Formula; Space group; Theory; Result
Ca3PdSn3Bi2; P-62m; r²SCAN+rVV10; "occupation n_6s per Bi atom 1.8; DOS-weighted average of E − EF over occupied Bi 6s states -11.19 eV; occupation n_6p per Bi atom 4.1; DOS-weighted average of E − EF over occupied Bi 6p states -2.68 eV"
Bi2(SO4)3; R-3; r²SCAN; "occupation n_6s per Bi atom 1.9; VBM-referenced center of mass of the occupied Bi 6s partial DOS -7.85 eV; occupation n_6p per Bi atom 1.1; VBM-referenced center of mass of the occupied Bi 6p partial DOS -5.49 eV; occupation n_3p per S atom 1.2; VBM-referenced center of mass of the occupied S 3p partial DOS -6.10 eV"